| Compound | Symmetry | Case | Method | Remark | Result |
|---|---|---|---|---|---|
| Rh3Ni | I4/mmm | - | r²SCAN | - | density of states within about 0.2 eV of the Fermi level 1.121 states/eV per atom; mean Fermi velocity 3.680 10⁵ m/s; spin polarisation near the Fermi level -24.18 %; largest spin moment on one atom 0.939 μB |
| monoclinic V<sub>2</sub>Ta<sub>2</sub>SrO<sub>11</sub> | #8 | zirconium substitutional on tantalum (site 2 of 2), sublattice concentration 1/4 | GGA-PBEsol | doubtful: the moment doesn't fit the electron count, so bands are partly filled on this k-mesh | calculated widest gap near the Fermi level 2.773 eV; calculated gap between filled and empty levels 0.000 eV |